DFT results

Al8GaSi (P1) by PBEsol → volume 16.0 A^3/atom